Simulation summary

Task: estimate the rev-vdW-DF2 result for trigonal Hf$_2$SnSe$_6$ (P$\bar{3}$m1).
Answer: formation energy -1.03 eV/atom

Task: estimate the hybrid DFT (HSE06) result for tetragonal Zr$_2$VIn (P4/mmm).
Answer: formation energy -0.14 eV/atom